| formula | method | calculated minimum vertical gap between the valence and conduction bands [eV] | calculated band gap including spin-orbit coupling [eV] | measured |
|---|---|---|---|---|
| NaCl-type barium sulfide | HSE06 | 3.28 | 3.09 | smallest direct gap = 3.94 eV (NaCl structure, 2 K, at X), band gap = 3.8 eV (rock salt) |